{"formula": "monoclinic calcium ferrate(IV) (CaFeO3)", "sg": "P21/m", "xc": "r2SCAN+U", "volume [Å³ per atom]": 11}
{"formula": "monoclinic Cu2MgNi2O5", "sg": "C2/m", "xc": "r²SCAN", "density [g/cm³]": 6.08, "cohesive energy [eV/atom]": 4.63}